First-principles data

We ran PBEsol on AgCo (P3m1, No. 156) (using the CoCu cell parameters) and found that its nearest-neighbor distance averaged over all atoms is 2.361 Å and its ⟨d⟩ from the Ag site to its 12 NNs is 2.542 Å.

We ran PBEsol on Ir6CrZr (P4/mmm, No. 123) (using the VCrIr6 cell parameters) and found that its nearest-neighbor distance averaged over all atoms is 2.616 Å and its ⟨d⟩ from the Zr site to its 12 NNs is 2.715 Å.

We ran PBEsol on InFeF6 (R-3m, No. 166) (remark: not the ground state) and found that its nearest-neighbor distance averaged over all atoms is 1.960 Å, its a-axis length is 6.611 Å and its ⟨d⟩ from the Fe site to its 6 NNs is 1.907 Å.

When Nb3C4 (Immm, No. 71) (using the Nb3B4 cell parameters) is calculated with r²SCAN, the nearest-neighbor distance averaged over all atoms is 1.930 Å and the mean first-shell distance ⟨R⟩ for the C site is 2.095 Å.

We ran r²SCAN on TlAlPAs (I41md) (on the lattice of InAlPAs) and found that its nearest-neighbor distance averaged over all atoms is 2.541 Å and its ⟨d⟩ from the Tl site to its 5 NNs is 2.720 Å.

We ran HSE06 on m-hafnia ([010], [001] shear strain component = +3%) and found that its nearest-neighbor distance averaged over all atoms is 2.061 Å, its shortest O–X distance (X in the first shell) is 2.025 Å and its longest O–X distance (X = first-shell neighbor) is 2.273 Å.

When CaLaAg2Pb2 (P-3m1) (on the lattice of CaLaCu2Pb2) is calculated with r²SCAN, the nearest-neighbor distance averaged over all atoms is 2.881 Å and the ⟨d⟩ from the Ag site to its 3 NNs is 2.723 Å.

We ran PBEsol on Rb3KZn2Pb2 (Pm) (on the lattice of Rb3KCd2Pb2) and found that its nearest-neighbor distance averaged over all atoms is 3.243 Å and its ⟨d⟩ from the Zn site to its 2 NNs is 2.681 Å.

When GaAl4BP6 (P3m1) (on the lattice of GaAl4BAs6) is calculated with r²SCAN, the nearest-neighbor distance averaged over all atoms is 2.345 Å and the mean first-shell distance ⟨R⟩ for the P site is 2.403 Å.

When InAl6Sb7 (R3) (on the lattice of InGa6Sb7) is calculated with HSE06, the nearest-neighbor distance averaged over all atoms is 2.669 Å and the ⟨d⟩ from the Al site to its 4 NNs is 2.664 Å.

We ran r²SCAN on AlB2-type tantalum diboride (P6/mmm, No. 191) ([0001], [11-20] shear strain component = +3.6%) and found that its nearest-neighbor distance averaged over all atoms is 1.990 Å, its shortest Ta–X distance (X in the first shell) is 2.397 Å and its longest Ta–X distance (X = first-shell neighbor) is 2.473 Å.

We ran HSE06 on TaRb2SBr5 (I4mm, No. 107) (using the Cs2TaSBr5 cell parameters) and found that its nearest-neighbor distance averaged over all atoms is 2.786 Å and its ⟨d⟩ from the Rb site to its 12 NNs is 3.889 Å.

We ran r²SCAN on Cd2SnS3 (Pmmn) (on the lattice of Pb2SnS3) and found that its nearest-neighbor distance averaged over all atoms is 2.648 Å and its ⟨d⟩ from the Cd site to its 6 NNs is 2.957 Å.